Calculated properties

Mg3TiZn8 (P3m1) / r²SCAN / Ti 3d electron count per atom (filled states): 3.3 / mean energy of the filled titanium 3d states measured from the Fermi level: -1.19 eV / Zn 3d electron count per atom (filled states): 10 / mean energy of the filled zinc 3d states measured from the Fermi level: -7.79 eV
K3LaSi2O7 (P63/mmc) / r²SCAN / Si 3p electron count per atom (filled states): 0.9 / centre of gravity of the occupied Si 3p states with respect to the top of the valence band: -3.50 eV / O 2p electron count per atom (filled states): 5.1 / centre of gravity of the occupied O 2p states with respect to the top of the valence band: -1.95 eV
BaAcON (Pca21) / r²SCAN+rVV10 / Ba 5p electron count per atom (filled states): 5.8 / centre of gravity of the occupied Ba 5p states with respect to the top of the valence band: -12.64 eV / Ac 6d electron count per atom (filled states): 1.5 / centre of gravity of the occupied Ac 6d states with respect to the top of the valence band: -1.91 eV / Ac 5f electron count per atom (filled states): 0.4 / centre of gravity of the occupied Ac 5f states with respect to the top of the valence band: -1.92 eV
K2HoErTe4 (P2/m) / r²SCAN+rVV10 / Te 5p electron count per atom (filled states): 4.8 / centre of gravity of the occupied Te 5p states with respect to the top of the valence band: -1.80 eV